DFT results

(10-11)-oriented AlB2-type hafnium diboride surface, 10.6 Å slab
functional: DFT-PBEsol
γ_surf: 3.30 J/m²

(10-11)-oriented Mo5Ta2 surface in R-3m, #166, 11.4 Å slab
functional: DFT-r2SCAN
γ_surf: 3.44 J/m²

SrMgCu2Ga2 in P-3m1
functional: SG4
N(E) within ~0.2 eV of EF: 0.388 states/eV per atom

InGd in R-3m, #166
functional: AM05+U
magnetization M: 3.60 Bohr magnetons per atom

Ca2RbCsAs2 in P4mm, #99
functional: DFT-r2SCAN
photon energy at which the absorption coefficient reaches 10 μm⁻¹: 2.529 eV
reflectance (589 nm): 24.31 %
index of refraction at 589 nm: 2.945
optical constant k at λ = 589 nm: 0.035
index of refraction at 193 nm: 1.087
optical constant k at λ = 193 nm: 1.008

In4RbI5 in I4/m, #87
functional: DFT-PBEsol
bulk modulus K: 16 GPa

TaSb in P2_13, #198
functional: DFT-r2SCAN
ρ: 12.66 g/cm³
average nearest-neighbor distance ⟨dNN⟩: 2.760 Å
lattice parameter along the a axis: 5.416 Å
mean bond length at the Ta site for 13-fold coordination: 3.098 Å

barium indate (Ba2In2O5) in Ima2, #46, substitutional Ga impurity at the In site (6-fold site), 1-in-8 replacement
functional: r2SCAN+D3(BJ)-ATM
substitution energy E_sub: -0.16 eV

AuCs2Br7 in I4/mmm, #139
functional: DFT-PBEsol
V/N: 35.4 Å³/atom

Ni5CoFe5Mn in P4mm, #99
functional: DFT (LDA)
N(E) within ~0.4 eV of EF: 1.145 states/eV per atom
spin polarization ratio near the Fermi energy: -3.98 %
maximum local spin moment: 2.359 μB

GaIn3PSb3 in Cm, #8
functional: SevenNet-l3i5 (machine-learned potential)
Voigt–Reuss–Hill shear modulus: 18.05 GPa
Hill Young's modulus EH: 47.49 GPa
Poisson's ratio (Voigt–Reuss–Hill average): 0.316
Vickers hardness predicted by an empirical model: 2.725 GPa
polycrystalline longitudinal elastic wave velocity vl: 3.571 km s⁻¹
shear sound speed (polycrystalline): 1.854 km s⁻¹

TaNbNi2Al4 in Cm, (010) surface, 9.4 Å film
functional: DFT-PBEsol
workfunction: 4.32 eV

Sn3ZrSe8 in P2/m, #10, substitutional Al impurity at the Sn site (site 1 of 2), 1-in-9 replacement
functional: optPBE-vdW
remark: doubtful: it includes the strain energy of another functional's geometry
substitution energy E_sub: -0.65 eV

LiScPdSn in F-43m
functional: DFT-PBEsol
hole eff. mass (directional harmonic avg.): 0.357 m0
Voigt–Reuss–Hill shear modulus: 56.93 GPa
Hill Young's modulus EH: 143.9 GPa
second-order elastic constant C11: 143.0 GPa
second-order elastic constant C12: 81.19 GPa

Cd5MgSe6 in R3, #146, substitutional S impurity at the Se site (site 2 of 4), 1-in-12 replacement
functional: r2SCAN0
calculated largest energy gap near the Fermi level: 2.862 eV
calculated highest occupied to lowest unoccupied eigenvalue gap: 2.862 eV

(10-11)-oriented Fe2BaH6 surface in P6/mmm, #191, 9.2 Å slab
functional: DFT-HSE06
workfunction: 3.58 eV